crystal; symmetry; system; method; effective mass of electrons [mₑ]
zirconium tin oxide (ZrSn2O6); P-31m, trigonal; -; r2SCAN; 0.40
Zn4P6N12S; I-43m, cubic; uniaxial strain ∥ [111]: -3%; HSE06; 1.23
Al2In3P3As2; R3m, rhombohedral; -; PBEsol; 0.07
C8H6S2; P2_1/c, monoclinic; uniaxial strain ∥ [001]: -1.5%; HLE17; 3.76
gold indium sulfide (AuInS2); P4_2/m, tetragonal; biaxial ε∥ = +0.5%, (001) plane; HSE06; 1.18
CdKCO3F; P-6m2, hexagonal; -; SCAN; 0.43
indium gallium sulfide (InGaS2); P3m1, trigonal; fixed InGaSe2 cell; rev-vdW-DF2; 0.16
Mg2Pb2SSe3; P4mm, tetragonal; at p = 1.5 GPa; GLLB-SC; 0.38